Li$_{2}$TaNbO$_{6}$ in R$\bar{3}$ was studied in HSE06@PBE, where its theoretical band gap equals 4.72 eV. Within SevenNet-l3i5 (machine-learned potential), Ca4PSbO in I4mm (+1.6% biaxial strain in the (001) plane, other dimensions held) is found to have an energy relative to the unstrained structure of 5.217 meV atom⁻¹ and an avg. in-plane stress (+ = tension) of 2.058 GPa. ordered Ge$_{0.25}$Si$_{0.75}$ in P2/m was studied in GFN1-xTB (tight binding), where its lowest ω$_{opt}$(Γ) (< 0 if imaginary) equals 71.29 1/cm. As measured, ZrO2 (P42/nmc) has a band gap of 5.8 eV (tetragonal). Within GW (G₀W₀@PBE), t-ZrO$_{2}$ is found to have a theoretical band gap of 5.52 eV. Ag8VO6 in P63cm was studied in DFT (r2SCAN), where its maximum local spin moment equals 0.000 μ_B. Within SevenNet-0 (machine-learned potential), AuIn$_{2}$ in Fm$\bar{3}$m is found to have a G$_{H}$ of 8.59 GPa, a Young's modulus (Voigt–Reuss–Hill average) of 24.28 GPa, an elastic stiffness constant C$_{11}$ of 59.67 GPa, an elastic stiffness constant C$_{12}$ of 40.32 GPa, an elastic stiffness constant C$_{44}$ of 7.94 GPa and a Poisson's ratio (Hill) of 0.413. Within DFT (PBE), Ag1 As4 Cu1 La2 in P-4m2 (cell parameters taken from La2AgCuSb4) is found to have a density of electronic states g(E) within roughly 0.2 eV on either side of the Fermi level of 0.458 states/eV per atom. Ca$_{4}$CI$_{4}$ in I4/mmm was studied in DFT (r2SCAN), where its theoretical band gap equals 0.34 eV. Within EAM (force field), Ti3Ag in Pm-3m is found to have a G$_{H}$ of 30.96 GPa, a Young's modulus (Voigt–Reuss–Hill average) of 84.27 GPa, an elastic stiffness constant C$_{11}$ of 120.1 GPa, an elastic stiffness constant C$_{12}$ of 91.22 GPa, an elastic stiffness constant C$_{44}$ of 51.28 GPa and a Poisson's ratio (Hill) of 0.361. La2ScTiO6 in P4/mmm (at 8 GPa) was studied in RPBE (remark: doubtful), where its total magnetic moment per atom equals 0.05 μ_B/atom. Within DFT-LDA, NiAg in P$\bar{6}$m2 (remark: doubtful) is found to have a density of electronic states g(E) within roughly 0.2 eV on either side of the Fermi level of 1.081 states/eV per atom, a DOS spin polarization near E$_{F}$ of -24.92 % and a maximum local spin moment of 0.134 μ_B. Within DFT (PBEsol), Zn$_{2}$Sc$_{3}$AlO$_{8}$ in R$\bar{3}$m ((0001) biaxial strain, ε = +1%) is found to have a V/N of 11.4 Å^3/atom.